DFT results

Within DFT-PBE, PtMnGeSi in P2_1 (remark: doubtful) is found to have a mean nearest-neighbor separation of 2.393 Å. Within DFT-PBEsol, InSc3N4 in C2/m (under biaxial strain of -1.5% in the (001) plane, other dimensions fixed) is found to have a mean nearest-neighbor separation of 2.208 Å, a minimum first-shell coordination distance d_min of Sc of 2.175 Å and a longest Sc–X distance (X = first-shell neighbor) of 2.269 Å. HfWO4 in Cmmm (at the lattice parameters of WTiO4) was studied in DFT-PBEsol, where its mean nearest-neighbor separation equals 1.957 Å and its ⟨d_NN⟩ (Hf site, 6-fold coordination) equals 2.002 Å. Sn2CuAu in P-3m1 (under biaxial strain of +1.6% in the (0001) plane, other dimensions fixed) was studied in DFT-PBE, where its mean nearest-neighbor separation equals 2.739 Å, its minimum first-shell coordination distance d_min of Cu equals 2.668 Å and its longest Cu–X distance (X = first-shell neighbor) equals 2.810 Å.